* reaction MoH2* + H* → MoH* + H2* on the Mo(111) surface: rev-vdW-DF2 Mo–H distance in the transition state, breaking bond 3.29 angstrom, TS distance of the nascent H–H bond 1.16 angstrom, ν_imag of the transition state (magnitude, slab frozen) 905 1/cm, net QTAIM charge on the adsorbate in the transition state -0.74 e, ZPE correction to the forward barrier -0.07 eV
* reaction MoH(Cp)* → Mo(Cp)* + H* on Si-terminated tetragonal MoSi2(112): rev-vdW-DF2 Mo–H distance in the transition state, breaking bond 2.23 angstrom, ν_imag of the transition state (magnitude, slab frozen) 442 1/cm, net QTAIM charge on the adsorbate in the transition state 0.04 e, ZPE correction to the forward barrier -0.04 eV